Calculated properties

| Crystal | Symmetry | System | Functional | Remark | Result |
|---|---|---|---|---|---|
| hafnon (HfSiO$_4$) | - | substitutional As on the O site | r2SCAN | - | As local moment for q = +2 (PAW sphere) 0.35 Bohr magnetons; As local moment for q = 0 (PAW sphere) 0.40 Bohr magnetons |
| MgAl2O4 spinel | Fd-3m | interstitial As | r2SCAN | the spin is unsure; a lower state may be missing | As local moment for q = +2 (PAW sphere) 0.38 Bohr magnetons; As local moment for q = 0 (PAW sphere) 0.37 Bohr magnetons |
| alpha-quartz SiO$_2$ | - | interstitial As | r2SCAN | the spin is unsure; a lower state may be missing | As local moment for q = +2 (PAW sphere) 0.46 Bohr magnetons; As local moment for q = 0 (PAW sphere) 0.40 Bohr magnetons; As local moment for q = -2 (PAW sphere) 0.42 Bohr magnetons |
| HfZrO$_4$ | P2$_1$, #4 | substitutional As on the O site, ordered alloy structure, 2a position with a local environment of 2 Zr, 1 Hf and 1 O, site–neighbour distances averaging 2.21 Å | r2SCAN | - | As local moment for q = 0 (PAW sphere) 0.35 Bohr magnetons |